Simulation summary

- GaCu3 (Pm-3m): r2SCAN meta-GGA lowest optical-branch frequency at the BZ center (negative for an imaginary mode) 156.6 cm⁻¹
- Ba₂OsBiO₆ (R-3), under 6 GPa: SevenNet-l3i5+D3(BJ) (machine-learned potential) (remark: not the ground state) lowest optical-branch frequency at the BZ center (negative for an imaginary mode) 63.96 cm⁻¹
- Cd4Hg2SSe5 (P3m1): r2SCAN meta-GGA lowest optical-branch frequency at the BZ center (negative for an imaginary mode) 17.37 cm⁻¹
- Mg₂HgZnTe₄ (Pmm2): r²SCAN+D3(BJ) lowest optical-branch frequency at the BZ center (negative for an imaginary mode) 24.82 cm⁻¹, mean high-frequency relative permittivity 7.033, direction-averaged n(0) 2.652
- LuCdPO (R-3m): r²SCAN+D3(BJ)-ATM lowest optical-branch frequency at the BZ center (negative for an imaginary mode) 74.23 cm⁻¹
- cesium hexachloroniobate(V) (R-3m): DFT (PBEsol) lowest optical-branch frequency at the BZ center (negative for an imaginary mode) -28.31 cm⁻¹, mean high-frequency relative permittivity 3.448, direction-averaged n(0) 1.857, birefringence Δn (ne − no) -0.032
- zinc-blende SiGe, [001]–[110] shear strain: +3.6%: GFN1-xTB (tight binding) lowest optical-branch frequency at the BZ center (negative for an imaginary mode) 323.1 cm⁻¹
- beta-vanadium(V) oxide, -1.2% axial strain in the [100] direction: PET-MAD-S 1.6+D3(BJ) (machine-learned potential) lowest optical-branch frequency at the BZ center (negative for an imaginary mode) 101.6 cm⁻¹
- Cs₂ThAu₂Te₄ (C2/m): r2SCAN meta-GGA lowest optical-branch frequency at the BZ center (negative for an imaginary mode) 19.46 cm⁻¹
- MgPt₂In (P4/mmm): DFT (PBEsol) lowest optical-branch frequency at the BZ center (negative for an imaginary mode) 88.23 cm⁻¹, phonon-limited basal-plane resistivity at 300 K 5.001 μΩ cm, ρc (phonon-limited, 300 K) 2.449 μΩ cm, electron-phonon coupling strength λ 0.162, conduction-electron mean free path at 300 K 35.83 nm
- Mg₃ZnS₄ (R-3m), keeping the Mg₃ZnSe₄ lattice: DFT (PBEsol) lowest optical-branch frequency at the BZ center (negative for an imaginary mode) -65.63 cm⁻¹
- Ti₂CoAl₃ (R-3m), under 4 GPa: EAM (force field) (remark: doubtful: it relaxed to a cell whose proportions differ from the given one's by over 8%) lowest optical-branch frequency at the BZ center (negative for an imaginary mode) -33.64 cm⁻¹